Calculated properties

compound & symmetry & system & functional & remark & result \\
\hline
LaMo6S8 (lanthanum molybdenum sulfide) & R-3 & r2SCAN-relaxed structure & r2SCAN + Boltzmann transport with a constant relaxation time & this method missed its lab check on Hall coefficients for a constant mean free path; so anisotropic that a polycrystal's value can lie far from the mean & ordinary low-field Hall coefficient R_H for B ∥ a at 295 K (negative for electrons) 11.0 ×10⁻¹⁰ m³/C; low-field ordinary R_H (295 K, H ∥ c) 54.7 ×10⁻¹⁰ m³/C; ordinary R_H at 295 K (low-field limit, directional average, negative if electron-like) 25.6 ×10⁻¹⁰ m³/C \\
gas-phase dissociative electron attachment e⁻ + SeH(NMe2) → Se(NMe2)⁻ + H & - & - & PBE0-D3(BJ)//ωB97X-D3(BJ) & not checked against measurements & thermochemical threshold E_th(0 K) 1.30 eV \\
pair of neutral Al and Cl atoms in vacuum & - & μ < 0 if Cl is δ−, lowest-energy electronic solution found & scalar-relativistic r2SCAN & - & dipole at 0.4 Å internuclear separation -0.35 D; dipole at 0.45 Å internuclear separation -0.31 D; dipole at 0.5 Å internuclear separation -0.50 D; dipole at 0.6 Å internuclear separation -0.48 D; dipole at 0.7 Å internuclear separation 2.01 D; dipole at 0.8 Å internuclear separation 2.47 D \\
Σ11 (995)/(-3 -3 13)[1-10] asymmetric tilt grain boundary in fcc Ir & - & - & DFT (r2SCAN) & - & shortest Ir-Ir contact 2.41 angstrom \\
unsupported (101) nanosheet comprising 8 cationic layers of orthorhombic Pca21-HfO2 & - & polar axis along c, under +1.5% biaxial strain, clean surfaces & r2SCAN+rVV10 & not checked against measurements; includes the effect of the field from its faces' net charge; it may have no barrier to the lower form; only metastable & excess normal force per unit width per face along the 5.09 Å cell edge (positive in tension) -3.99 N/m; excess in-plane normal force per unit width per face perpendicular to the 5.09 Å cell edge (positive in tension) 0.13 N/m; magnitude of the shear component of the excess stress per face along the 5.09 Å axis 0.27 N/m \\
OH-covered amorphous SiO2 (4.1 nm⁻²) & - & etch step (*O)2Si(OH)2 + HCl(g) → (*O)2SiCl(OH) + H2O(g) (HCl replacing OH), starting geometry around one Si atom: Si-O bonds of 1.60, 1.63, 1.64 and 1.64 Å, in a cell of 1.45 nm² & ωB97M-V//r2SCAN+rVV10 & not checked against measurements; one patch of a glass that a learned potential made; one site of one small amorphous model; the surface is metastable, as it has a lower form & pre-reaction adsorption energy, negative for a bound state -0.29 eV; energy of reaction between the separated reactants and the separated products 0.29 eV; energy of the adsorbed products relative to the separated reactants, before desorption 0.17 eV; desorption energy of the product molecule 0.12 eV \\
low-density a-InGaZnO4 (ρ = 4.75 g/cm³) & - & O atom (bonded to 1 In and 3 Zn; 3.38 Å from the defect) at an O vacancy (charge +2; the missing O was bonded to 1 In, 1 Ga and 1 Zn; nearest metals Ga at 2.1 Å, In at 2.5 Å, Zn at 2.5 Å, In at 3.3 Å and Ga at 3.4 Å) & DFT (r2SCAN) & such values missed their lab check; a learned potential made the glass & ¹⁷O QCC (C_Q) -1.48 MHz; EFG tensor asymmetry 0.46 \\
bare (010) face of alpha-phase MoO3 & - & ligand transfer O* + BBr3 → O-BBr2* + Br*, which hands Br to a top Mo atom (originally bonded to 6 O), periodic surface cell, 1.29 nm² in area & transition-state theory on rev-vdW-DF2//r2SCAN+rVV10 & not checked against measurements; a higher saddle may lie on the way; the saddle covers only a later part of the step; the slab may be too thin & base-10 logarithm of the forward rate per unoccupied site in s⁻¹, from the gas at 1 Torr, 150 °C -3.1; base-10 logarithm of the forward rate per unoccupied site in s⁻¹, from the gas at 1 Torr, 250 °C -2.5; base-10 logarithm of the forward rate per unoccupied site in s⁻¹, from the gas at 1 Torr, 350 °C -2.1 \\
β-Si3N4 & P6_3/m & Ir interstitial defect, total magnetic moment 2 μB for q = +1 and 1 μB for q = 0 & HISS + one-dimensional multiphonon theory with HSE06 coupling & from an extrapolated curve; depends on where the coupling is taken; such values missed their lab check badly, and real capture can be far faster & σ_p(T = 300 K) for direct multiphonon capture of a hole at a defect of charge 0 1.9e-23 cm² \\
solid W(C2HF2N)(CO)5 (C2HF2N has SMILES [C-]#[N+]C(F)F) & - & molecular crystal, space group P-1, 2 formula units per primitive cell, hypothetical packing copied from the Cr analogue & rev-vdW-DF2 & this method missed its lab check on differences between like compounds; melting and decomposition are ignored; this method overstates metal-organics' vapor pressures, on average over tenfold; a very soft mode may overstate the entropy and pressure; this functional's sublimation energies depend on the pseudopotentials & log10 vapour pressure (Pa) at -50 °C -1.4; log10 vapour pressure (Pa) at 0 °C 2.4; log10 vapour pressure (Pa) at 25 °C 3.8; log10 vapour pressure (Pa) at 50 °C 5.0; T_sub at a vapor pressure of 1 Torr 269 K \\
NiAs-type NbS & - & r2SCAN-relaxed structure & LAK + Boltzmann transport with a constant mean free path & not checked against measurements; the lattice has imaginary phonons at 295 K in one or more functionals & transverse orbital magnetoresistance Δρ/ρ at Bλ = 100 T nm (averaged over three axes) 1.4 %; transverse orbital magnetoresistance Δρ/ρ at Bλ = 1000 T nm (averaged over three axes) 30 %; longitudinal orbital MR (three-axis average, field × mean free path = 100 T nm) 0.47 %; longitudinal orbital MR (three-axis average, field × mean free path = 1000 T nm) 13 % \\
WO2(C2H5)Cl adsorbate on W(110) & - & - & rev-vdW-DF2 & some starts fell apart, so it may be short-lived & net charge of the adsorbed species by Bader analysis -1.39 e; adsorbate-induced work function change, one adsorbate per 1.14 nm² -0.10 eV; highest harmonic wavenumber of the adsorbate 2998 1/cm \\